[r2SCAN, of the electrons alone, at long wavelengths] calcium bismuth vanadium oxide (Ca2BiVO6) (No. 36): refractive index = 1.962, birefringence = 0.165
[r2SCAN, of the electrons alone, at long wavelengths] BiBO (No. 13): refractive index = 1.842, birefringence = 0.271 [lab value: BiB3O6 (C2): refractive index 1.7585 (single crystal, least principal value)]
[r2SCAN, of the electrons alone, at long wavelengths] delta-potassium hexafluoroaluminate: refractive index = 1.381, birefringence = 0.000 [lab value: K3AlF6 (I41/a): refractive index 1.377 (at 589 nm)]
[r2SCAN, of the electrons alone, at long wavelengths] lithium thioantimonate (No. 31): refractive index = 2.031, birefringence = 0.043
[r2SCAN, of the electrons alone, at long wavelengths] potassium barium tantalum oxide (K2BaTa2O7) (No. 139): refractive index = 1.984, birefringence = 0.135
[r2SCAN, of the electrons alone, at long wavelengths] yttrium bismuth copper sulfide (YBiCu2S4) (No. 10): refractive index = 3.463, birefringence = 0.543
[r2SCAN, of the electrons alone] LiSbO2 (C2/c): refractive index = 1.986, birefringence = 0.107
[r2SCAN, of the electrons alone, at long wavelengths] barium borate (No. 15): refractive index = 1.632, birefringence = 0.141 [lab value: BaB2O4 (β, R3c): refractive index 1.66 (single crystal), size of the birefringence 0.1127 (at 1064 nm)]